Calculated properties

Formula & Case & Method & Remark & Result \\
\hline
clean tungsten (110) surface & reaction MoCl5 → MoCl4* + Cl* at a full inhibitor layer of 1,2,4-triazole (bound by triazole → C2H3N3*; 2.7 per nm²), less one molecule per cell,, 1.48 nm² cell, gas at 10 Pa & transition-state theory on optB88-vdW//r²SCAN+rVV10 & not checked against measurements; with estimated vibrations & Arrhenius activation energy of the reaction from the adsorbed state (400 °C) 0.24 eV; log10 of the rate constant of the reaction from the adsorbed state in s⁻¹ (400 °C) 11.4; log10 of the reverse rate constant in s⁻¹ (400 °C) 11.9; log10 of the forward rate per site in s⁻¹, ignoring the reverse reaction (400 °C) 4.1 \\
amorphous Si$_{3}$N$_{4}$ with 4.3×10¹⁴ cm⁻² NH$_{2}$ and 4.3×10¹⁴ cm⁻² NH & reaction N-H* + AlHMe2 → N-AlMe2* + H2 (AlHMe2 = hydridodimethylaluminium), 1.16 nm² cell, gas at 10 Pa & transition-state theory on ωB97M-V//r²SCAN+rVV10 & r2SCAN+rVV10 missed its lab check on sticking probabilities; a higher saddle may lie on the way; its edge-sharing tetrahedra may be unusually reactive; one patch of a glass that a learned potential made; the slab has a lower form & Arrhenius activation energy of the reaction from the adsorbed state (250 °C) 0.86 eV; log10 of the rate constant of the reaction from the adsorbed state in s⁻¹ (250 °C) 4.8; log10 of the reverse rate constant in s⁻¹ (250 °C) 9.4; log10 of the reaction probability per collision (250 °C) 0.0 \\
methylated amorphous SiO2 (a model of SiOCH), with 2.8 Si-CH3 and 1.4 OH per nm² & reaction O-H* + Ru(dmpd)2 → O-Ru(dmpd)* + Hdmpd (Ru(dmpd)2 = bis(2,4-dimethylpentadienyl)ruthenium), 1.45 nm² cell, gas at 10 Pa & transition-state theory on r²SCAN+rVV10 & this method missed its lab check on sticking probabilities; one patch of a glass that a learned potential made; the saddle may be that of another motion; the slab may have a lower form & Arrhenius activation energy of the reaction from the adsorbed state (250 °C) 1.31 eV; log10 of the prefactor of the reaction from the adsorbed state in s⁻¹ (250 °C) 13.5; log10 of the rate constant of the reaction from the adsorbed state in s⁻¹ (250 °C) 1.0; log10 of the reverse rate constant in s⁻¹ (250 °C) 3.7; log10 of the reaction probability per collision (250 °C) -9.5 \\
amorphous Al$_{2}$O$_{3}$ with 7.2 OH per 100 Å² of surface & reaction [C6H4N3]* + Mo(CO)6 → [C6H4N3]Mo(CO)5* + CO at a full inhibitor layer of benzotriazole (bound by benzotriazole + OH* → C6H4N3* + H2O; 3.6 per nm²), 1.11 nm² cell, gas at 10 Pa & transition-state theory on optB88-vdW//r²SCAN+rVV10 & not checked against measurements; one patch of a glass that a learned potential made; the slab has a lower form; with estimated vibrations & Arrhenius activation energy of the reaction from the adsorbed state (250 °C) 1.74 eV; log10 of the rate constant of the reaction from the adsorbed state in s⁻¹ (250 °C) -4.5; log10 of the reverse rate constant in s⁻¹ (250 °C) 4.0; log10 of the reaction probability per collision (250 °C) -14.7 \\
amorphous HfO$_{2}$ with 6.7 OH per 100 Å² of surface & reaction O-H* + Hf(NMe2)4 → O-Hf(NMe2)3* + HNMe2 (Hf(NMe2)4 = tetrakis(dimethylamido)hafnium) at a full inhibitor layer of butylamine (bound by BuNH2 + OH* → C4H10N* + H2O; 4.2 per nm²), 1.19 nm² cell, gas at 10 Pa & transition-state theory on rev-vdW-DF2//r²SCAN+rVV10 & not checked against measurements; a surface atom is drawn up, over an unknown barrier; an unconfirmed saddle; one patch of a glass that a learned potential made; with estimated vibrations & Arrhenius activation energy of the reaction from the adsorbed state (250 °C) 2.53 eV; log10 of the rate constant of the reaction from the adsorbed state in s⁻¹ (250 °C) -14.5; log10 of the reverse rate constant in s⁻¹ (250 °C) 10.8; log10 of the reaction probability per collision (250 °C) -28.5 \\
clean ruthenium (0001) surface & reaction Hf(NMe2)4 → C8H23HfN4* + H* (by C-H scission; Hf(NMe2)4 = tetrakis(dimethylamido)hafnium) at a full inhibitor layer of trimethylamine (bound by NMe3 → C3H8N* + ½ H2; 3.2 per nm²), 1.57 nm² cell, gas at 10 Pa & transition-state theory on optB88-vdW//r²SCAN+rVV10 & not checked against measurements; with estimated vibrations & Arrhenius activation energy of the reaction from the adsorbed state (250 °C) 1.23 eV; log10 of the rate constant of the reaction from the adsorbed state in s⁻¹ (250 °C) -3.2; log10 of the reverse rate constant in s⁻¹ (250 °C) 8.0; log10 of the reaction probability per collision (250 °C) -14.2 \\